- PbSiGe$_{2}$ in C2/m, #12: r²SCAN shortest Si–X distance (X in the first shell) 2.393 angstrom, distance from silicon to the furthest atom in its first coordination sphere 2.690 angstrom
- AlCoSi in P2$_{1}$/m, #11: r²SCAN shortest Si–X distance (X in the first shell) 2.248 angstrom, distance from silicon to the furthest atom in its first coordination sphere 2.806 angstrom